Simulation summary

PBEsol predicts that Cd3PBrI2 in Pm (-0.75% axial strain in the [010] direction) (remark: doubtful) has a one-third of the trace of the high-frequency dielectric tensor of 5.534 and a directionally averaged long-wavelength refractive index of 2.353. LDA (VWN) predicts that LaYSn2 in P4/mmm has a density of states within about 0.2 eV of the Fermi energy of 0.954 states/eV per atom.